First-principles data

We ran HSE06 on HgAu2S2 (C2/m) and found that its calculated electronic band gap is 2.10 eV.
We ran PBE on ZrCo2Be (R-3m) (no spin) and found that its calculated electronic band gap is 0.00 eV.
We ran r²SCAN on RbPt2HgTl (I-4m2) and found that its calculated electronic band gap is 0.00 eV.
When monticellite (MgCaSiO₄) (Pnma, orthorhombic) is calculated with an optimally tuned hybrid, the calculated electronic band gap is 8.36 eV.
We ran HSE06 on WRb₂NF₅ (Cm, monoclinic) and found that its calculated electronic band gap is 4.78 eV.
When YLiTe₂ (Fm-3m, cubic) is calculated with PBE, the calculated electronic band gap is 0.00 eV.
We ran HSE06 on anti-K2NiF4-type Ca₄As₂O and found that its calculated electronic band gap is 1.93 eV.
We ran r2SCAN+rVV10 on FeZr₂P₂ (P-3m1, trigonal) and found that its calculated electronic band gap is 0.00 eV.
When CaLi₃SiN₃ (C2/m, monoclinic) is calculated with HSE06, the calculated electronic band gap is 4.37 eV.
Measurements on AuCsBr3 (I4/mmm) find an optical gap of 1.6 eV (distorted perovskite, optical reflectivity). We ran HSE06 on tetragonal AuCsBr₃ perovskite and found that its calculated electronic band gap is 0.74 eV.
When LuLiCs₂Sb₂ (P-4m2, tetragonal) is calculated with HSE06, the calculated electronic band gap is 1.91 eV.
We ran r2SCAN+rVV10 on WCS (Pmmn) and found that its calculated electronic band gap is 0.00 eV.
When PtCs₂C₂ (P-3m1, trigonal) is calculated with HSE06, the calculated electronic band gap is 1.93 eV.
We ran HSE06 on NaB3P (P-3m1) and found that its calculated electronic band gap is 3.33 eV.
Measurements on BiTeBr (rhombohedral) find a band gap of 0.62 eV. We ran r2SCAN+rVV10 on BiTeBr (Pnma) and found that its calculated electronic band gap is 1.46 eV.
We ran HSE06 on CdPb₂F₆ (P-62m, hexagonal) and found that its calculated electronic band gap is 4.08 eV.